Simulation summary

According to r2SCAN meta-GGA, an O atom (bonded to 1 Ga and 3 Zn; 3.78 Å from the defect) at interstitial H (charge +1; as a hydroxyl; nearest metals Zn at 2.5 Å, Zn at 2.6 Å, Zn at 2.6 Å, In at 2.7 Å and In at 3.2 Å) in InGaZnO4 (amorphous, low density, 5.24 g/cm³) (remark: such values missed their lab check; a learned potential made the glass; includes a lasting rearrangement of the glass) has an oxygen-17 quadrupolar coupling C_Q of 2.78 MHz and an EFG asymmetry parameter η of 0.88.